First-principles data

## As in place of one Ta atom 0.9 Å below the N-terminated ε-TaN(10-11) surface, As relaxes off the site
rev-vdW-DF2 results
remark: metastable, as a structure with a displaced host atom lies lower
signed vertical distance of As above the clean slab's top atoms: 0.12 Å
deviation of the arsenic atom from the regular lattice position: 1.64 Å
As–N NN distance: 2.05 Å
As–Ta NN distance: 2.64 Å
Bader net atomic charge Q(As): -0.13 e
maximum host-atom displacement: 1.15 Å